First-principles data

NaCuMnSe2 (Cm), Ag substituting for Cu, 1 in 6 by DFT-r2SCAN -> total spin moment m_s of the cell 0.000 μB, largest single-site spin moment (m_max) 4.312 μB
Mg2MnGaN4 (Pmn21), neutral Ga-on-Mn antisite, 32-atom cell by DFT-HSE06 (remark: doubtful) -> computed largest gap near E_F 0.714 eV
orthorhombic Ag1 Cu1 In4 (#66), neutral vacancy on the In sublattice (V_{In}) (site 1 of 2), 36-atom cell, from the pure elements by PET-OMAD-S (machine-learned potential) -> formation enthalpy 0.65 eV
Nb₂CuC MAX phase, neutral vacancy on the Cu sublattice (V_{Cu}), 32-atom cell, from the pure elements by DFT-PBEsol -> formation enthalpy 1.29 eV
tetragonal Mo5 Ta1 W2 (#139), neutral W on the Ta site (W_{Ta}), 32-atom cell, from the pure elements by DFT-HSE06 (remark: doubtful: it includes the strain energy of another functional's geometry) -> formation enthalpy 0.57 eV
tetragonal Ba2 Cu4 Ge3 Sn1 (#115), neutral vacancy on the Ba sublattice (V_{Ba}), 30-atom cell by vdW-DF-cx -> density of states within about 0.4 eV of the Fermi energy 0.502 states/eV per atom
MnP-type FeAs (#62), (001) surface, 5.9 Å film by DFT-PBEsol (remark: not the ground state) -> surface energy γ 1.77 J/m^2
L12 Pt3Sn (Pm-3m), Be substituting for Pt, 4.17% Be by DFT-r2SCAN -> density of states within about 0.4 eV of the Fermi energy 0.306 states/eV per atom
MgAl2O4 spinel (Fd-3m), Co substituting for Mg, 1 in 8 by DFT-HSE06 -> computed largest gap near E_F 5.547 eV, computed energy gap between occupied and unoccupied states 5.547 eV, total spin moment m_s of the cell 3 μB, largest single-site spin moment (m_max) 2.589 μB
monoclinic Ca1 Ga4 O7 (#15) by r²SCAN+D3(BJ)-ATM -> computed largest gap near E_F 3.360 eV, computed energy gap between occupied and unoccupied states 3.360 eV
monoclinic As2 Ga3 In1 N2 (#8), (010) surface, 3.6 Å film by HSE03 -> computed bandgap energy 2.48 eV
rhombohedral B1 La2 Pd6 (#166) by DFT-r2SCAN -> density of states within about 0.2 eV of the Fermi energy 0.286 states/eV per atom